Calculated properties

Crystal & Space group & Method & Optical dielectric constant (real part, 633 nm) & Imaginary dielectric function ε$_{2}$(633 nm) \\
\hline
SrLa2Rh4As4 & Pmmm & r2SCAN & 3.8 & 16 \\
CaRhIr & Imma & r2SCAN & -19 & 30 \\
ScNi$_{2}$Al$_{4}$ & Pnma & r2SCAN & 1.1 & 15 \\
Zr$_{2}$Mn & P-3m1 & r2SCAN & -2.1 & 21 \\
Ag$_{2}$Au$_{2}$Zn$_{5}$ & C2/m & r2SCAN & -19 & 15 \\
Ti$_{4}$In$_{2}$BN & P-3m1 & r2SCAN & 2.6 & 19 \\
ZrBi & P4/nmm & r²SCAN+rVV10 & 8.4 & 23 \\
Cr & Im-3m & r2SCAN & 10 & 25 \\
Cu3AgAu4 & Pmma & r2SCAN & -11 & 9.2 \\
La$_{3}$Mg$_{3}$Ir$_{2}$Pt & P-62m & r2SCAN & -1.8 & 18 \\
La$_{4}$Zn$_{3}$Sb$_{8}$ & I-42m & r²SCAN+rVV10 & 11 & 12 \\
MnFeCoAl & F-43m & r2SCAN & 5.2 & 27 \\
SrPtSi$_{2}$ & R-3m & r2SCAN & -0.41 & 9.6 \\
Mg$_{3}$In$_{4}$Al & I4/mmm & r2SCAN & -39 & 22 \\
Hf$_{2}$TiNiRh$_{2}$Al$_{3}$ & Amm2 & r2SCAN & 5.7 & 24 \\
Sr$_{2}$SnSb$_{4}$ & P-4m2 & r²SCAN+rVV10 & 4.3 & 9.2 \\